DFT results

We ran hybrid DFT (HSE06) on a defect pair of nitrogen on the oxygen site and silicon on the aluminum site in alpha-alumina (charge +1, spin 1/2, about C1 symmetry, nucleus: O with 1 Si at 1.86 Å and 3 Al at 1.89 to 2.01 Å, 2.56 Å from the atom with the most spin) and found that its net p spin on the atom (in its PAW sphere) is 0.026 electrons.